compound	symmetry	case	theory	remark	result
CaCu4SbAs	Cmmm	at 12 GPa	SCAN	-	density of states N(E) averaged over approximately EF ± 0.4 eV 0.210 states/eV per atom
MnFe6	C2/m	+3% uniaxial strain along [010]	DFT (PBEsol)	not the ground state; doubtful	length of lattice vector a 10.50 angstrom; lattice constant b 2.484 angstrom; c lattice constant 5.926 angstrom; mass density 9.017 g/cm³; average nearest-neighbor distance 2.399 angstrom; minimum first-shell coordination distance d_min of Fe 2.392 angstrom
Ag₂SeTe₂	C2/m	(001) plane strained biaxially by -4.5%, remaining dimensions unchanged	M11-L	-	density of states N(E) averaged over approximately EF ± 0.2 eV 0.515 states/eV per atom
Co₃Ir₃W₂	Pm	-	MVS	-	density of states N(E) averaged over approximately EF ± 0.2 eV 0.516 states/eV per atom; spin polarization near EF -16.39 %; largest on-site spin moment 1.379 μB